TbFe4Al9Si6 [P42/nmc, No. 137] by r²SCAN => mean Bader basin volume (Tb) 15.4 Å³, mean Bader basin volume (Fe) 21.1 Å³, mean Bader basin volume (Al) 7.7 Å³, mean Bader basin volume (Si) 18.3 Å³
Mg3RuPd2In3 [P-62m, No. 189] by r²SCAN => nearest neighbours (Ru–In) 2.71 Å, nearest neighbours (Pd–In) 2.77 Å, nearest neighbours (Mg–Pd) 2.89 Å
V3Ru7 [Immm, No. 71] by r²SCAN => states at the Fermi level per eV per atom of its element (V 3d) 0.74, states at the Fermi level per eV per atom of its element (Ru 4d) 0.79
PtRhO4 [P2/m, No. 10] by r²SCAN => mean Bader basin volume (Pt) 12.1 Å³, mean Bader basin volume (Rh) 10.9 Å³, mean Bader basin volume (O) 10.1 Å³
K2TlSeS [P21/m, No. 11] by r2SCAN+rVV10 => mean Bader basin volume (K) 22.6 Å³, mean Bader basin volume (Tl) 28.2 Å³, mean Bader basin volume (Se) 41.6 Å³, mean Bader basin volume (S) 41.0 Å³
NiPd2Cu2 [C2/m, No. 12] by r²SCAN => magnetisation 0.19 T, spin polarisation at Fermi level -48 %
BaGa2O(BO3)2 [R32, No. 155] by r²SCAN => calculated least direct gap 4.60 eV
Sr4Zn3Si [Pmm2, No. 25] by r²SCAN => absorption of a small sphere in water (400 to 700 nm) 33 μm²/μm³, absorption of a small sphere in water (700 to 1350 nm) 8.6 μm²/μm³
AgNbO3 [R3c] by r²SCAN => elastic constant (C11) 217 GPa, elastic constant (C12) 126 GPa, elastic constant (C13) 103 GPa, elastic constant (C33) 213 GPa, elastic constant (C44) 26.3 GPa, elastic constant (C14) 16.1 GPa
Pd2P [Fm-3m, No. 225] by r²SCAN => states at the Fermi level 0.62 per eV per atom
Sc4Zr2In3N3 [C2/c, No. 15] by r²SCAN => formation energy -1.31 eV/atom
HgCdTe2 [I-42d, No. 122] by GW (G0W0 from r2SCAN) => calculated least direct gap 0.73 eV, quasiparticle weight at valence top 0.72, quasiparticle weight at conduction bottom 0.75, calculated band gap with spin-orbit coupling 0.48 eV, calculated least direct gap with spin-orbit coupling 0.48 eV
BaZnNpO5 [C2/c, No. 15] by r²SCAN => volume 16.2 Å³/atom
V10Si6C [P-31m, No. 162] by r²SCAN => hydrostatic bulk modulus 214 GPa
Zr4Mo2C3P3 [C2/c, No. 15] by r²SCAN => mean Bader charge (Zr) 1.83 e, mean Bader charge (Mo) 1.12 e, mean Bader charge (C) -1.87 e, mean Bader charge (P) -1.32 e
Sr3In5 [Cmcm, No. 63] by r²SCAN => bulk modulus 37 GPa